Calculated properties

gamma-MoC (P-6m2, hexagonal), +2% biaxial strain in (0001), no Poisson relaxation by HSE06 hybrid DFT => lowest optical-branch frequency at the BZ center (negative for an imaginary mode) 502.2 cm⁻¹
Al₂CO (P-4m2, tetragonal), biaxially strained by -1% in the (001) plane by r2SCAN meta-GGA => strain energy Es 1.793 meV atom⁻¹, average in-plane stress (σxx + σyy)/2 (tensile > 0) -2.528 GPa
AuRb₂Cs₃Sb₂ (R-3m, rhombohedral) by r²SCAN+D3(BJ)-ATM (remark: without LO-TO splitting) => top zone-centre optical mode 165 cm⁻¹
Ir₇Fe (Fm-3m, cubic) by r2SCAN meta-GGA (remark: not the ground state) => mean atomic volume 14.1 Å^3/atom